DFT-LDA predicts that a SrTiO3/CaZrO3 superlattice (perovskite structure, (111) orientation) (1 and 1 cation planes in turn, stress-free) (remark: not checked against measurements) has a relative energy ΔE referenced to 0.5 perovskite SrTiO3 and 0.5 perovskite CaZrO3 of 130.4 meV per formula unit.